We ran PET-OMat-S (machine-learned potential) on YMoGe [P4/nmm] and found that its ΔEf is -0.50 eV/atom.